crystal & symmetry & system & functional & remark & result \\
\hline
(100)-oriented HfTiN surface & Cmmm, #65 & 13.9 Å film & r²SCAN & doubtful: it includes the strain energy of another functional's geometry & surface energy per unit area 2.22 J m⁻² \\
Co$_3$NiFe$_8$ & Pm$\bar{3}$m, #221 & substitutional In on the Fe site (InFe), 1 in 16 & PBEsol & - & density of states within about 0.4 eV of the Fermi energy 0.871 states/eV per atom; spin polarization near the Fermi level -46.58 %; total magnetic moment per cell 50.15 μB; largest atomic spin magnetic moment 2.677 μB \\